r²SCAN+rVV10 predicts that a neutral Pb vacancy (V_{Pb}) in CaPb4S5 [I4/m, No. 87] (supercell of 30 atoms) has a theoretical largest eigenvalue gap in the neighborhood of the Fermi level of 1.535 eV and a theoretical energy gap between occupied and unoccupied states of 0.000 eV. r²SCAN+rVV10 predicts that a neutral C vacancy (site 3 of 3) in CsNiC3N3S3 [P21/c] (44-atom cell) has a total magnetization of the cell of 8 μ_B and a highest spin moment of any atom of 1.594 μ_B. HSE06 predicts that a neutral S vacancy (V_{S}) (site 4 of 4) in CaB2S4 [Cc, No. 9] (42-atom supercell, referenced to the pure elements) has an E_form of 1.40 eV. r²SCAN+SOC predicts that the (100) surface of CaMg5Ag2 [Immm] (9.0 Å film) has a density of states N(E) averaged over approximately EF ± 0.2 eV of 0.605 states/eV per atom.